Simulation summary

## Ba3NiON2 (P4/mmm)
r²SCAN results
CBM effective mass: 0.69 m_e

## tetragonal Mn$_2$Ti$_2$O$_5$Br$_2$ (#139)
r²SCAN+U+rVV10 results
CBM effective mass: 1.00 m_e

## orthorhombic Ba$_4$OSe$_2$S (#74)
r²SCAN+rVV10 results
CBM effective mass: 0.46 m_e

## triclinic C$_{20}$H$_{36}$Cl$_2$CuN$_{12}$O$_8$ (#2)
r²SCAN+rVV10 results
CBM effective mass: 28.00 m_e